Computed values

r²SCAN+rVV10 gives the reaction aniline → NHPh* + H* (by N-H scission, with the H going to the surface's O) on W(110) with a (2×1) overlayer of 0.5 ML O in threefold hollow sites (simulation cell cross-section 1.13 nm²) a Bader charge of the reacting W atom at the transition state of 0.38 e, a Bader charge of the reacting O atom at the transition state of -1.20 e, a Bader charge of the reacting N atom at the transition state of -1.26 e and a Bader charge of the reacting H atom at the transition state of 0.60 e.